crystal	case	theory	remark	result
Si-O hydrolysis aided by H2PO4⁻ (aqueous, SiO2 modeled as the cluster Si(OH)3-OSi(OH)3)	3 further explicit waters, etchant at 1 mol/L, associative path	PBE0-D3(BJ)/SMD//B3LYP-D4	this method missed its lab check	reactant-complex free energy at 25 °C, referenced to the free reactants -25.3 kJ/mol; ΔG at 25 °C from the separated reactants to the first transition state (Si–O bond formation with hydrogen transfer) 46.6 kJ/mol; ΔG of the adduct intermediate with respect to the separate reactants at 25 °C 40.1 kJ/mol; G_rel of transition state 2 (H transfer and Si–O bond rupture, 25 °C, zero at the isolated reactants) 46.0 kJ/mol; free energy of the product complex with respect to the isolated reactants at 25 °C -8.2 kJ/mol
HF2⁻-mediated Ga–O bond breaking with NH4⁺ participation in the Ga2O3 model compound Ga(OH)2(H2O)-OGa(OH)2(H2O) in water	3 further explicit waters, etchant at 1 mol/L, its parts already together, a path on which the metal first binds the new group	r²SCAN-D4/SMD//B3LYP-D4	this method missed its lab check; includes the metal's uptake of water; the metal may hold too few waters; forms with a further bridge, which can be much lower, were left out	reactant-complex free energy at 25 °C, referenced to the free reactants -25.0 kJ/mol; ΔG_TS1 relative to the sum of the isolated reactants (Ga–F bond making, T = 25 °C) -0.5 kJ/mol; free energy of intermediate 1 (bond not yet cleaved, new ligand other than water bound to the metal) at 25 °C with respect to the separated reactants -28.5 kJ/mol; Gibbs free energy of TS2 (Ga–F bond formation) relative to the separated reactants at 25 °C -12.5 kJ/mol; relative free energy of the bond-intact second intermediate bearing a new non-aqua ligand on the metal (25 °C, sum of isolated reactants set to zero) -53.7 kJ/mol; Gibbs free energy of TS3 (Ga-O bond cleavage) relative to the separated reactants at 25 °C -23.2 kJ/mol
the aqueous cleavage of the Si-N bond of Si(NH2)3-N(SiH3)2 (a cluster model of silicon nitride) by water (helped by NH4⁺)	3 further explicit waters, etchant at 1 mol/L, associative path	ωB97M-V/C-PCM//B3LYP-D4	this method missed its lab check	reactant-complex free energy at 25 °C, referenced to the free reactants 23.4 kJ/mol; ΔG at 25 °C from the separated reactants to the first transition state (Si–O bond formation with hydrogen transfer) 55.0 kJ/mol; Gibbs energy change from the separated reactants to the first intermediate (adduct) at 25 °C 5.5 kJ/mol; TS2 free energy referenced to the free reactants (H-transfer step, T = 25 °C) 12.0 kJ/mol; ΔG of the second intermediate vs. separated reactants (adduct, 25 °C) -18.6 kJ/mol; free energy of the Si–O bond-forming transition state TS3 relative to the isolated reactants at 25 °C 25.5 kJ/mol
the aqueous cleavage of the Si-O bond of Si(OH)F2-OSiH3 (a cluster model of SiO2) by NH2O⁻	3 further explicit waters, etchant at 1 mol/L, associative path	PBE0-D3(BJ)/SMD//B3LYP-D4	this method missed its lab check	reactant-complex free energy at 25 °C, referenced to the free reactants -42.6 kJ/mol; first transition-state Gibbs energy referenced to infinitely separated reactants (silicon–oxygen bond formation and 2 hydrogen transfers, 25 °C) -4.3 kJ/mol; Gibbs energy change from the separated reactants to the first intermediate (adduct) at 25 °C -55.7 kJ/mol; Gibbs free energy of TS2 (Si–O bond formation) relative to the separated reactants at 25 °C -8.6 kJ/mol; ΔG of the second intermediate vs. separated reactants (adduct, 25 °C) -21.8 kJ/mol; Gibbs free energy of TS3 (Si-O bond cleavage) relative to the separated reactants at 25 °C 14.3 kJ/mol
reaction of H3PO4 with Si(OSiH3)F2–OSiH3 (model compound for SiO2) that cleaves the Si–O linkage in aqueous solution	3 further explicit waters, etchant at 1 mol/L, associative path	LC-ωPBE-D3(BJ)/SMD//B3LYP-D4	this method missed its lab check	reactant-complex free energy at 25 °C, referenced to the free reactants 27.0 kJ/mol; Gibbs energy change from the separated reactants to the first intermediate (adduct) at 25 °C 39.8 kJ/mol; ΔG of the second intermediate vs. separated reactants (adduct, 25 °C) 54.1 kJ/mol; Gibbs free energy of TS3 (Si-O bond cleavage) relative to the separated reactants at 25 °C 61.6 kJ/mol; free energy of the product complex with respect to the isolated reactants at 25 °C 42.3 kJ/mol
the aqueous cleavage of the Si-O bond of Si(CH(CH3)2)(OH)2-OSiH3 (a cluster model of a low-k film or a silane's monolayer) by OH⁻	3 further explicit waters, etchant at 1 mol/L, associative path	ωB97M-V/SMD//B3LYP-D4	this method missed its lab check	reactant-complex free energy at 25 °C, referenced to the free reactants -11.4 kJ/mol; ΔG_TS1 relative to the sum of the isolated reactants (Si–O bond making, T = 25 °C) 45.6 kJ/mol; ΔG of the adduct intermediate with respect to the separate reactants at 25 °C 32.5 kJ/mol; ΔG_TS2 relative to the free reactants (Si-O breaking, T = 25 °C) 40.3 kJ/mol; free energy of the product complex with respect to the isolated reactants at 25 °C -5.4 kJ/mol
aqueous cleavage of the Si-F bond of Si(OSiH3)(OH)2-F (a cluster model of fluorinated SiO2) by water	3 further explicit waters, in pure water, associative path	ωB97M-V/SMD//B3LYP-D4	this method missed its lab check	reactant-complex free energy at 25 °C, referenced to the free reactants 10.0 kJ/mol; ΔG_TS1 relative to the sum of the isolated reactants (Si–O bond making, T = 25 °C) 35.9 kJ/mol; Gibbs energy change from the separated reactants to the first intermediate (adduct) at 25 °C 29.0 kJ/mol; TS2 free energy referenced to the free reactants (H-transfer step, T = 25 °C) 49.6 kJ/mol; ΔG of the second intermediate vs. separated reactants (adduct, 25 °C) 48.4 kJ/mol; Gibbs free energy of TS3 (Si-F bond cleavage) relative to the separated reactants at 25 °C 73.0 kJ/mol
Si–Si bond-breaking reaction of F⁻ with Si(GeH3)2(OH)-SiH3, a cluster model for SiGe, in water	3 further explicit waters, etchant at 1 mol/L, associative path	ωB97M-V/SMD//B3LYP-D4	this method missed its lab check	reactant-complex free energy at 25 °C, referenced to the free reactants 18.4 kJ/mol; ΔG_TS1 relative to the sum of the isolated reactants (Si–F bond making, T = 25 °C) 37.8 kJ/mol; Gibbs energy change from the separated reactants to the first intermediate (adduct) at 25 °C 28.1 kJ/mol; ΔG(TS2, Si–Si cleavage) vs. separated reactants at 25 °C 67.0 kJ/mol; ΔG of the second intermediate vs. separated reactants (bond broken, new group bound to the center, 25 °C) 53.6 kJ/mol; free energy of the product complex with respect to the isolated reactants at 25 °C -58.3 kJ/mol
Si–O bond cleavage by HF in the low-k organosilicate cluster model Si(CH3)3-OSiH3 in aqueous solution	3 further explicit waters, etchant at 1 mol/L, associative path	DLPNO-CCSD(T)/CBS//B3LYP-D4 plus ωB97M-V/SMD solvation	this method missed its lab check	reactant-complex free energy at 25 °C, referenced to the free reactants 32.7 kJ/mol; ΔG of the adduct intermediate with respect to the separate reactants at 25 °C 120.3 kJ/mol; free energy of the product complex with respect to the isolated reactants at 25 °C 19.6 kJ/mol
aqueous cleavage of the Si-O bond of Si(OH)2-O in the ring Si(OH)2O(Si(OH)2O) (a cluster model of strained SiO2) by HF2⁻	3 further explicit waters, etchant at 1 mol/L, associative path	r²SCAN-D4/SMD//B3LYP-D4	this method missed its lab check	reactant-complex free energy at 25 °C, referenced to the free reactants -12.3 kJ/mol; ΔG_TS1 relative to the sum of the isolated reactants (Si–F bond making, T = 25 °C) 6.2 kJ/mol; ΔG of the adduct intermediate with respect to the separate reactants at 25 °C -48.2 kJ/mol; G_rel of transition state 2 (H transfer and Si–O bond rupture, 25 °C, zero at the isolated reactants) -46.9 kJ/mol; free energy of the product complex with respect to the isolated reactants at 25 °C -111.2 kJ/mol
aqueous reaction in which the HO2⁻ anion oxidizes the silicon–germanium bond of the SiGe model cluster Si(GeH3)2F-GeH3	3 further explicit waters, etchant at 1 mol/L, multistep oxidation	ωB97M-V/SMD//B3LYP-D4	this method missed its lab check	reactant-complex free energy at 25 °C, referenced to the free reactants 16.7 kJ/mol; ΔG of the adduct intermediate with respect to the separate reactants at 25 °C -30.7 kJ/mol; ΔG‡ of TS2 measured from the separated reactants at 25 °C (Ge–O formation with Si–Ge and O–O scission and H transfer) 1.3 kJ/mol; free energy of the product complex with respect to the isolated reactants at 25 °C -454.2 kJ/mol
silicon nitride wet-etch step in which two HF molecules cleave the Si-N bond of the model cluster Si(NH2)3-NH2 in water	3 further explicit waters, etchant at 1 mol/L, its parts already together, associative path	PBE0-D3(BJ)/SMD//B3LYP-D4	this method missed its lab check	reactant-complex free energy at 25 °C, referenced to the free reactants -21.9 kJ/mol; ΔG_TS1 relative to the sum of the isolated reactants (Si–F bond making, T = 25 °C) -0.2 kJ/mol; Gibbs energy change from the separated reactants to the first intermediate (adduct) at 25 °C -51.1 kJ/mol; relative Gibbs energy of TS2 (2 H transfers, 25 °C, separated reactants = 0) -50.7 kJ/mol; ΔG of the second intermediate vs. separated reactants (adduct, 25 °C) -87.9 kJ/mol; Gibbs free energy of TS3 (Si-N bond cleavage) relative to the separated reactants at 25 °C -45.7 kJ/mol